HfMnRuPt (space group #216) | DFT-r2SCAN | modulus of the Mn atomic spin moment with SO coupling 4.09 μB | modulus of the Ru atomic spin moment with SO coupling 0.57 μB | modulus of the Pt atomic spin moment with SO coupling 0.24 μB | total spin magnetization with SOC 4.92 μB per formula unit
TiNiRuPt (space group #47) | DFT-r2SCAN | bulk modulus (K) 212 GPa
V4O5(PO4)2 (space group #1) | r2SCAN+U | saturation magnetisation μ_0M_s 0.23 T
Cs3La2TbTe6 (space group C2/m) | r2SCAN+rVV10 | m_h* (∥ a) 0.53 m_e | hole effective mass along b 0.54 m_e | out-of-plane hole effective mass (⊥ ab) 3.0 m_e
TlGdTe2 (space group #166) | r2SCAN+rVV10 | ΔE_hull 0.0 meV per atom | cohesive energy of the solid 4.13 eV/atom | ρ_calc 7.40 g/cm^3 | DFT+SOC formation energy -1.180 eV/atom [observed: density 7.26 g/cm³ (α-NaFeO2 type, X-ray density)]
C6H4N2Se (space group #14) | r2SCAN+rVV10 | electron density-of-states effective mass 4.0 m_e | effective density of states for electrons at room temperature 2e+20 cm⁻³ | splitting between the lowest and second-lowest conduction bands 0.00 eV | hole mass 7.0 m_e | hole density-of-states effective mass 9.1 m_e | VB effective density of states at room temperature 6.9e+20 cm⁻³
Ni2HfGe (space group #194) | DFT-r2SCAN | wavelength of the reflectance dip 470 nm | reflectance at the local minimum of the reflection spectrum 40 %
Bi2NiCoO6 (space group #14) | r2SCAN+U | Co–O nearest-neighbor distance 1.92 Å | Ni–O nearest-neighbor distance 2.04 Å | Bi–O nearest-neighbor distance 2.24 Å
Ag3Te2S (space group #63) | r2SCAN+rVV10 | E_f -0.02 eV/atom
FeV2Se5 (space group Cmcm) | r2SCAN+rVV10 | theoretical bandgap energy 0.00 eV
RhSnTe (space group P21/c) | DFT-r2SCAN | E_f -0.53 eV/atom
LiAg2Bi3S6 (space group #12) | DFT-r2SCAN | number of 4d electrons per silver atom in filled states 9.9 | centre of gravity of the occupied Ag 4d states with respect to the top of the valence band -3.34 eV | number of 6s electrons per bismuth atom in filled states 2.0 | centre of gravity of the occupied Bi 6s states with respect to the top of the valence band -10.47 eV | number of 6p electrons per bismuth atom in filled states 2.2 | number of 3p electrons per sulfur atom in filled states 4.8